Within DFT (PBE), InBN2 (space group P3m1) (at 6 GPa) is found to have a volume of 10.4 Å3/atom.

Within PBE+U, CaMn2B2O7 (space group R32) is found to have a volume of 14.9 Å3/atom.

Within rigid-ion Morse (force field), Zr2GeSiO8 (space group Cmm2) is found to have a volume of 10.8 Å3/atom.

Within PET-OMAD-S (machine-learned potential), Na2LiF3 (space group P-3m1) (+1% biaxial strain in the (0001) plane) is found to have a volume of 11.2 Å3/atom.